formula & system & theory & remark & result \\
\hline
otherwise hydrogen-terminated Si(110) surface & band of the antisymmetric Si-H stretch of SiH3 bonded to Si (one mode per cell) at the reacting site before the step SiH3* → SiH* + H2(g) (at two bonded surface atoms (Si-SiH3 and Si-H)), 1.3 nm² per periodic cell & DFT-PBEsol & - & mean length of the stretching bonds 1.502 Å \\
α-cristobalite SiO2(101) with 4.9 single silanols per nm² & band of the Si-O stretch of OH bonded to Si (mixed with the bend of OH bonded to Si; motion of the slab's own bonds; 3 modes per cell) at the reacting site before the step O-H* + SiMe2(NMe2)2 → O-SiMe(NMe2)2* + CH4, 1.6 nm² cell & rev-vdW-DF2 & - & mean length of the stretching bonds 1.644 Å \\
hydroxylated α-Al$_{2}$O$_{3}$(0001) with terminal and bridging OH densities of 5.1 and 5.1 nm⁻² & band of the O-H stretch of OH bonded to Al (7 modes per cell), 1.4 nm² per periodic cell & r2SCAN+rVV10 & - & mean length of the stretching bonds 0.957 Å; Cartesian force constant between the bond's two atoms (along the bond) 51.9 eV/Å² \\
otherwise H-covered Ge(110) & band of the symmetric Ge-H stretch of GeH3 bonded to Ge (one mode per cell) at the reacting site before the step GeH3* → GeH* + H2(g) (at two bonded surface atoms (Ge-GeH3 and Ge-H)), 1.4 nm² cell & DFT-PBEsol & - & mean length of the stretching bonds 1.539 Å \\
β-Si3N4(0001) with 6.0 NH2 and 6.0 NH per nm² & band of the antisymmetric N-H stretch of NH2 bonded to Hf (one mode per cell) at the reacting site after the step N-HfCl3* + NH3 → N-HfCl2(NH2)* + HCl (earlier: HfCl4 binds at N-H and loses Cl as HCl), 1.5 nm² cell & DFT-PBEsol & the product may have lower forms & mean length of the stretching bonds 1.028 Å \\
hydroxylated monoclinic HfO$_{2}$($\bar{1}$11) slab carrying 2.3 bridging and 2.3 terminal OH groups per square nanometer & band of the Si-N stretch of N bonded to two C, Hf and Si (mixed with the skeletal bend at N bonded to two C, Hf and Si; symmetric Si-C stretch of CH3 bonded to Si; one mode per cell) at the reacting site after the step O-H* + SiMe2(NMe2)2 → O-SiMe2(NMe2)* + HNMe2, 1.3 nm² per periodic cell & rev-vdW-DF2 & the product may have lower forms & mean length of the stretching bonds 1.833 Å \\
Ru(0001) with no preadsorbed species & band of the C-H stretch of CH3 bonded to Ru and Si (the 2nd highest in wavenumber of 3 such; one mode per cell) at the reacting site before the step Cl* + SiMe3* → SiMe3Cl (earlier: SiMe3Cl dissociates at its bond to Cl), 1.0 nm² per periodic cell & rev-vdW-DF2 & - & mean length of the stretching bonds 1.135 Å \\
AlN(10-10), with one NH2 on each top Al and one H on each top N & band of the N-H stretch of weakly hydrogen-bonded NH bonded to three Al (one mode per cell) at the reacting site before the step N-H* + Hf(NEtMe)4 → N-Hf(NEtMe)3* + HNEtMe, 0.9 nm² cell & r2SCAN+rVV10 & - & mean length of the stretching bonds 1.030 Å; Cartesian force constant between the bond's two atoms (along the bond) 36.0 eV/Å²; hydrogen-bond length from H to N 2.24 Å \\